DFT results

Calculations on p-type transport in barium platinum oxide Ba2PtO3 [#71] with r2SCAN + SOC (remark: The undoped crystal's own electrons and holes change the coefficient by 10 μV/K or more up to 10¹⁸ per cm³ at 300 K, up to 10²⁰ at 600 K and up to 10²⁰ at 900 K, and the second set's often at heavier doping and lower temperature too. Those values, of which some even have their sign reversed, hang on the gap, and on giving electrons and holes the same relaxation time. r2SCAN usually makes a gap too narrow. HSE06 gives these bands a gap of 1.71 eV) yield a Seebeck coefficient (1e+18 cm⁻³ doping, 600 K) of -273 μV K⁻¹, a Seebeck coefficient (1e+19 cm⁻³ doping, 600 K) of -13 μV K⁻¹, a Seebeck coefficient (1e+20 cm⁻³ doping, 600 K) of 304 μV K⁻¹ and a Seebeck coefficient (1e+21 cm⁻³ doping, 600 K) of 138 μV K⁻¹.
With r2SCAN, we obtain for orthorhombic perovskite zinc metagermanate (evaluated at temperature T = 600 K) a median mean free path of heat carriers of 8.9 nm, a median speed of heat-carrying phonons of 3.5 km s⁻¹ and a τ_median of heat-conducting phonons of 2.5 ps.